Simulation summary

Within DFT-PBE, orthorhombic PdO2 (palladium(IV) oxide) (Pnma, No. 62) is found to have an incompressibility of 120 GPa.
Within r2SCAN+U, triclinic Na2NiFeO4 (P-1, No. 2) is found to have a highest magnetic moment on any atom of 3.97 Bohr magnetons, a volume magnetization μ_0M of 0.00 T and a min(E_non-FM) − E_FM of -21 meV per magnetic atom.